Simulation summary

With DFT (r2SCAN), we obtain for C diffusion along the Σ5 (310)[001] symmetric tilt grain boundary in fcc Ag (remark: this method missed its lab check) a segregation energy, E_seg, with respect to the most stable bulk site in Ag (negative for attraction) of -0.55 eV.